{"compound": "biaxially strained H-covered Si(001)-(2×1), ε = +1.5%", "system": "reaction H* + H* → H2(g) (recombinative desorption; both atoms leave one Si atom) with both atoms from the first of two neighbouring top atoms that aren't dimerised (SiH-H and SiH-H), lateral cell area of 2.44 nm²", "method": "RPBE//r²SCAN+rVV10", "remark": "not checked against measurements; includes a rearrangement after desorption", "energy needed to release the adsorbed product into the gas phase [eV]": -0.38}
{"compound": "TiSi (titanium monosilicide)", "space_group": "Pnma, no. 62", "system": "free-standing 0.75 nm thick (001) film, 12-atomic-layer slab, Si/Ti-terminated on both sides with an as-cut spacing of 1.13 Å to the next Si/Ti layer, transport along [100] at 300 K", "method": "DFT-r2SCAN", "remark": "not checked against measurements; very sensitive to the Fermi level", "ballistic Landauer conductance per unit width at μ − EF = -0.2 eV [G₀/nm]": 3.05, "ballistic Landauer conductance per unit width at μ − EF = -0.1 eV [G₀/nm]": 3.27, "ballistic Landauer conductance per unit width at μ − EF = +0.1 eV [G₀/nm]": 1.74, "ballistic Landauer conductance per unit width at μ − EF = +0.2 eV [G₀/nm]": 2.75}